Crystal, Theory, Remark, Result
individual Pd atom on the (211) surface of W, transition-state theory on RPBE with PBEsol's prefactor, the same calculation in r2SCAN+rVV10 missed its lab check on barriers, rate per path of hopping in the easiest direction (25 °C) 3.1e+07 s⁻¹; rate per path of hopping in the easiest direction (100 °C) 2.7e+08 s⁻¹; rate per path of hopping in the easiest direction (250 °C) 3.1e+09 s⁻¹; rate per path of hopping in the easiest direction (400 °C) 1.2e+10 s⁻¹
a single Co adatom on Cu(100) under 1.5% of biaxial tension, transition-state theory on RPBE with r2SCAN+rVV10's prefactor, not checked against measurements, rate per path of hopping in the easiest direction (25 °C) 220 s⁻¹; rate per path of hopping in the easiest direction (100 °C) 25000 s⁻¹; rate per path of hopping in the easiest direction (250 °C) 5.6e+06 s⁻¹; rate per path of hopping in the easiest direction (400 °C) 1.1e+08 s⁻¹
F monomer on the bare TiN(111) surface with Ti termination, transition-state theory on RPBE with rev-vdW-DF2's prefactor, the same calculation in r2SCAN+rVV10 missed its lab check on barriers; the program warned about an electronic state; the slab's magnetism may be an artefact, rate per path of hopping in the easiest direction (25 °C) 1.1e+08 s⁻¹; rate per path of hopping in the easiest direction (100 °C) 9.1e+08 s⁻¹; rate per path of hopping in the easiest direction (250 °C) 1.1e+10 s⁻¹; rate per path of hopping in the easiest direction (400 °C) 4.1e+10 s⁻¹
one O adatom on pristine θ-TaN(0001) with Ta termination, transition-state theory on RPBE with rev-vdW-DF2's prefactor, the same calculation in r2SCAN+rVV10 missed its lab check on barriers, rate per path of hopping in the easiest direction (25 °C) 0.059 s⁻¹; rate per path of hopping in the easiest direction (100 °C) 43 s⁻¹; rate per path of hopping in the easiest direction (250 °C) 81000 s⁻¹; rate per path of hopping in the easiest direction (400 °C) 5.3e+06 s⁻¹
single adsorbed Rh atom on Rh(111) surface-alloyed with Sb to 25% of the top layer, transition-state theory on r2SCAN+rVV10 with PBEsol's prefactor, "not checked against measurements; the slab's magnetism may be an artefact; the added element's arrangement is assumed; only a scale, as the barrier is under 3 kT", rate per path of hopping in the easiest direction (400 °C) 1.4e+11 s⁻¹
single adsorbed Ru atom on Ru(0001) surface-alloyed with Bi to 25% of the top layer, transition-state theory on PBEsol, not checked against measurements; the search for paths was incomplete; a lower route may have been missed; the clean slab's structure differs between functionals; the added element's arrangement is assumed, rate per path of hopping in the easiest direction (25 °C) 1.5e-05 s⁻¹; rate per path of hopping in the easiest direction (100 °C) 0.047 s⁻¹; rate per path of hopping in the easiest direction (250 °C) 440 s⁻¹; rate per path of hopping in the easiest direction (400 °C) 71000 s⁻¹
individual Rh atom on the (110) surface of Ta, transition-state theory on PBEsol with r2SCAN+rVV10's prefactor, the same calculation in r2SCAN+rVV10 missed its lab check on barriers, rate per path of hopping in the easiest direction (25 °C) 37 s⁻¹; rate per path of hopping in the easiest direction (100 °C) 5000 s⁻¹; rate per path of hopping in the easiest direction (250 °C) 1.4e+06 s⁻¹; rate per path of hopping in the easiest direction (400 °C) 3e+07 s⁻¹
Cu on Ir(111)-supported pseudomorphic bilayer Ru (one adatom), transition-state theory on RPBE with r2SCAN+rVV10's prefactor, "not checked against measurements; the added element's arrangement is assumed; only a scale, as the barrier is under 3 kT", rate per path of hopping in the easiest direction (100 °C) 1.1e+11 s⁻¹; rate per path of hopping in the easiest direction (250 °C) 2.5e+11 s⁻¹; rate per path of hopping in the easiest direction (400 °C) 4.1e+11 s⁻¹
individual Mo atom on the (0001) surface of Hf, transition-state theory on RPBE with PBEsol's prefactor, the same calculation in r2SCAN+rVV10 missed its lab check on barriers; functionals disagree on its spin; the slab's magnetism may be an artefact, rate per path of hopping in the easiest direction (25 °C) 2.7e+10 s⁻¹; rate per path of hopping in the easiest direction (100 °C) 6.4e+10 s⁻¹
individual Ti atom on the (111) surface of Ni, transition-state theory on RPBE, the same calculation in r2SCAN+rVV10 missed its lab check on barriers, rate per path of hopping in the easiest direction (25 °C) 2.8e+10 s⁻¹; rate per path of hopping in the easiest direction (100 °C) 7.1e+10 s⁻¹
"a single Ni adatom on Si(111), with one H on each top Si atom", transition-state theory on PBEsol, "the same calculation in r2SCAN+rVV10 missed its lab check on barriers; the adatom is metastable, as it's lower once it enters or rearranges the surface; it lies within the top layers, so is no ordinary adatom; the prefactor is assumed, and may be tenfold off", rate per path of hopping in the easiest direction (25 °C) 2.7e+11 s⁻¹
single Ru adatom on monolayer WSe2, transition-state theory on rev-vdW-DF2 with r2SCAN+rVV10's prefactor, the same calculation in r2SCAN+rVV10 missed its lab check on barriers, rate per path of hopping in the easiest direction (25 °C) 0.00018 s⁻¹; rate per path of hopping in the easiest direction (100 °C) 0.46 s⁻¹; rate per path of hopping in the easiest direction (250 °C) 3400 s⁻¹; rate per path of hopping in the easiest direction (400 °C) 490000 s⁻¹
single molybdenum adatom on a bare TaC(100) surface, transition-state theory on r2SCAN+rVV10, this method missed its lab check on barriers, rate per path of hopping in the easiest direction (25 °C) 2.1e+07 s⁻¹; rate per path of hopping in the easiest direction (100 °C) 1.9e+08 s⁻¹; rate per path of hopping in the easiest direction (250 °C) 2.5e+09 s⁻¹; rate per path of hopping in the easiest direction (400 °C) 1e+10 s⁻¹
single hydrogen adatom on a bare AlN(10-10) surface, transition-state theory on rev-vdW-DF2 with r2SCAN+rVV10's prefactor, the same calculation in r2SCAN+rVV10 missed its lab check on barriers, rate per path of hopping in the easiest direction (25 °C) 1.9e-10 s⁻¹; rate per path of hopping in the easiest direction (100 °C) 8.1e-06 s⁻¹; rate per path of hopping in the easiest direction (250 °C) 1.6 s⁻¹; rate per path of hopping in the easiest direction (400 °C) 1500 s⁻¹
isolated Ru adatom on Co(0001) with 25% Ni in the top layer, transition-state theory on r2SCAN+rVV10 with RPBE's prefactor, not checked against measurements; the added element's arrangement is assumed, rate per path of hopping in the easiest direction (25 °C) 7.9e+09 s⁻¹; rate per path of hopping in the easiest direction (100 °C) 2.4e+10 s⁻¹; rate per path of hopping in the easiest direction (250 °C) 8.2e+10 s⁻¹
a single F adatom on Al(111), transition-state theory on r2SCAN+rVV10, this method missed its lab check on barriers, rate per path of hopping in the easiest direction (25 °C) 3.4e+08 s⁻¹; rate per path of hopping in the easiest direction (100 °C) 2.1e+09 s⁻¹; rate per path of hopping in the easiest direction (250 °C) 1.6e+10 s⁻¹; rate per path of hopping in the easiest direction (400 °C) 5e+10 s⁻¹
graphene-supported single Rh adatom, transition-state theory on rev-vdW-DF2 with r2SCAN+rVV10's prefactor, the same calculation in r2SCAN+rVV10 missed its lab check on barriers, rate per path of hopping in the easiest direction (25 °C) 2.5e+08 s⁻¹; rate per path of hopping in the easiest direction (100 °C) 1.5e+09 s⁻¹; rate per path of hopping in the easiest direction (250 °C) 1.1e+10 s⁻¹; rate per path of hopping in the easiest direction (400 °C) 3.4e+10 s⁻¹
single Mo atom adsorbed on Mo(110), transition-state theory on PBEsol with r2SCAN+rVV10's prefactor, the same calculation in r2SCAN+rVV10 missed its lab check on barriers, rate per path of hopping in the easiest direction (25 °C) 170 s⁻¹; rate per path of hopping in the easiest direction (100 °C) 18000 s⁻¹; rate per path of hopping in the easiest direction (250 °C) 3.6e+06 s⁻¹; rate per path of hopping in the easiest direction (400 °C) 6.7e+07 s⁻¹
"single Pt adatom on Pt(110)-(1×2), with missing rows", transition-state theory on RPBE with r2SCAN+rVV10's prefactor, the same calculation in r2SCAN+rVV10 missed its lab check on barriers, rate per path of hopping in the easiest direction (25 °C) 0.011 s⁻¹; rate per path of hopping in the easiest direction (100 °C) 8.8 s⁻¹; rate per path of hopping in the easiest direction (250 °C) 18000 s⁻¹; rate per path of hopping in the easiest direction (400 °C) 1.2e+06 s⁻¹
single aluminum adatom on a bare RuAl(110) surface, transition-state theory on rev-vdW-DF2, the same calculation in r2SCAN+rVV10 missed its lab check on barriers, rate per path of hopping in the easiest direction (25 °C) 4.7 s⁻¹; rate per path of hopping in the easiest direction (100 °C) 1500 s⁻¹; rate per path of hopping in the easiest direction (250 °C) 1.1e+06 s⁻¹; rate per path of hopping in the easiest direction (400 °C) 4.4e+07 s⁻¹
individual Mn atom on the (111) surface of Ag, transition-state theory on r2SCAN+rVV10, "this method missed its lab check on barriers; only a scale, as the barrier is under 3 kT", rate per path of hopping in the easiest direction (25 °C) 2.4e+11 s⁻¹; rate per path of hopping in the easiest direction (100 °C) 3.6e+11 s⁻¹; rate per path of hopping in the easiest direction (250 °C) 5.4e+11 s⁻¹; rate per path of hopping in the easiest direction (400 °C) 6.9e+11 s⁻¹